Calculated properties

crystal  case  functional  remark  result
Y-doped cubic SrTiO₃ (Pm-3m) with 12.5% of the Sr sites substituted (2.1×10²¹ cm⁻³)  neutral dopants in a periodic supercell, undoped r2SCAN lattice parameters, without SOC  TASK on r²SCAN geometries  the same calculation in HSE06 missed its lab check; forms that distort the whole host were lower  Fermi level above the valence band edge 3.154 eV; optical effective mass of the electrons 0.838 m_e; unscreened plasma energy 1.86 eV
α-Ga₂O₃ (R-3c) doped with Ta on 1.56% of the Ga sites (6.5×10²⁰ cm⁻³)  periodic array of neutral dopants, undoped r2SCAN lattice, site symmetry 1, no SOC  LAK on r²SCAN geometries  the same calculation in HSE06 missed its lab check; another form is close in energy, and other methods may prefer it  Fermi level above the valence band edge 4.730 eV; optical effective mass of the electrons 0.385 m_e; unscreened plasma energy 1.52 eV
F-43m AlAs containing 3.4×10²⁰ cm⁻³ of S_As defects (1.56% of As sites)  neutral dopants in a periodic supercell, undoped r2SCAN lattice parameters, without SOC  HSE06 on r²SCAN geometries  this method missed its lab check  Fermi level above the valence band edge 2.286 eV; optical effective mass of the electrons 0.364 m_e; unscreened plasma energy 1.14 eV
F-43m GaP containing 7.7×10²⁰ cm⁻³ of Si_Ga defects (3.12% of Ga sites)  neutral dopants in a periodic supercell, undoped r2SCAN lattice parameters, without SOC  r2SCAN meta-GGA  the same calculation in HSE06 missed its lab check; the sampled k-points may miss some valleys  Fermi level above the valence band edge 2.004 eV; optical effective mass of the electrons 0.441 m_e; unscreened plasma energy 1.55 eV
F-43m ZnSe containing 3.4×10²⁰ cm⁻³ of Br_Se defects (1.56% of Se sites)  neutral dopants in a periodic supercell, undoped r2SCAN lattice parameters, without SOC  r2SCAN meta-GGA  the same calculation in HSE06 missed its lab check  Fermi level above the valence band edge 2.702 eV; rise of the absorption edge 0.928 eV; optical effective mass of the electrons 0.303 m_e; unscreened plasma energy 1.25 eV
BAs (F-43m) with a substitutional tellurium concentration of 1.1×10²¹ cm⁻³ (3.12% of the arsenic sublattice)  neutral dopants in a periodic supercell, undoped r2SCAN lattice parameters, without SOC  LAK on r²SCAN geometries  the same calculation in HSE06 missed its lab check  Fermi level above the valence band edge 1.949 eV; optical effective mass of the electrons 0.383 m_e; unscreened plasma energy 2.03 eV
F-43m AlP containing 3.8×10²⁰ cm⁻³ of S_P defects (1.56% of P sites)  neutral dopants in a periodic supercell, undoped r2SCAN lattice parameters, without SOC  HSE06 on r²SCAN geometries  this method missed its lab check  Fermi level above the valence band edge 2.500 eV; optical effective mass of the electrons 0.371 m_e; unscreened plasma energy 1.19 eV
Ge-doped cubic BN (F-43m) with 1.56% of the B sites substituted (1.3×10²¹ cm⁻³)  neutral dopants in a periodic supercell, undoped r2SCAN lattice parameters, without SOC  HSE06 on r²SCAN geometries  this method missed its lab check  Fermi level above the valence band edge 6.136 eV; optical effective mass of the electrons 0.405 m_e; unscreened plasma energy 2.13 eV
cubic SrTiO3 (Pm-3m) with La on 6.25% of the Sr sites (1.0×10²¹ cm⁻³)  periodic array of neutral dopants, at the undoped r2SCAN lattice, no spin-orbit coupling  HSE06 on r²SCAN geometries  this method missed its lab check; forms that distort the whole host were lower  Fermi level above the valence band edge 3.565 eV; optical effective mass of the electrons 0.689 m_e; unscreened plasma energy 1.45 eV
F-43m AlP containing 3.8×10²⁰ cm⁻³ of Si_Al defects (1.56% of Al sites)  neutral dopants in a periodic supercell, undoped r2SCAN lattice parameters, without SOC  r2SCAN meta-GGA  the same calculation in HSE06 missed its lab check  Fermi level above the valence band edge 2.128 eV; optical effective mass of the electrons 0.400 m_e; unscreened plasma energy 1.15 eV
GaSb (F-43m) with a substitutional silicon concentration of 1.1×10²¹ cm⁻³ (6.25% of the gallium sublattice)  periodically arranged neutral impurities, cell dimensions from r2SCAN+rVV10 for the undoped crystal, no spin-orbit interaction  r2SCAN meta-GGA  the same calculation in HSE06 missed its lab check; the sampled k-points may miss some valleys  Fermi level above the valence band edge 1.101 eV; rise of the absorption edge 0.649 eV; optical effective mass of the electrons 0.206 m_e; unscreened plasma energy 2.71 eV
Lu-substituted InGaZnO₄ (R3m, 11.1% of the Zn sublattice, 1.4×10²¹ cm⁻³)  Ga/Zn layer-ordered crystal, periodic neutral dopants, pristine r2SCAN cell, no SOC  TASK on r²SCAN geometries  the same calculation in HSE06 missed its lab check  Fermi level above the valence band edge 4.051 eV; rise of the absorption edge 1.396 eV; optical effective mass of the electrons 0.476 m_e; unscreened plasma energy 1.99 eV
Ta-substituted InGaZnO₄ (R3m, 11.1% of the Zn sublattice, 1.4×10²¹ cm⁻³)  gallium and zinc occupying different crystal layers, neutral dopant superlattice, r2SCAN cell parameters of the undoped host, site symmetry m (C_s), SOC excluded  TASK on r²SCAN geometries  the same calculation in HSE06 missed its lab check; another form is close in energy, and other methods may prefer it  Fermi level above the valence band edge 4.477 eV; rise of the absorption edge 1.809 eV; optical effective mass of the electrons 0.640 m_e; unscreened plasma energy 2.42 eV
GaSb (F-43m) with S on 6.25% of the Sb sites (1.1×10²¹ cm⁻³)  periodic array of neutral dopants, at the undoped r2SCAN+rVV10 lattice, no spin-orbit coupling  TASK on r²SCAN geometries  the same calculation in HSE06 missed its lab check; the band is ill-defined at some k-points; the Fermi level is uncertain; the sampled k-points may miss some valleys  Fermi level above the valence band edge 1.381 eV; rise of the absorption edge 0.566 eV
Fd-3m diamond containing 5.5×10²¹ cm⁻³ of substitutional As (3.12% of all C sites)  neutral dopants in a periodic supercell, undoped r2SCAN lattice parameters, without SOC  HSE06 on r²SCAN geometries  this method missed its lab check; the Fermi level is uncertain  Fermi level above the valence band edge 5.436 eV
V-substituted InGaZnO₄ (R3m, 11.1% of the Zn sublattice, 1.4×10²¹ cm⁻³)  Ga/Zn layer-ordered crystal, periodic neutral dopants, pristine r2SCAN cell, no SOC  HSE06 on r²SCAN geometries  this method missed its lab check  Fermi level above the valence band edge 4.360 eV; rise of the absorption edge 1.373 eV; optical effective mass of the electrons 0.451 m_e; unscreened plasma energy 2.04 eV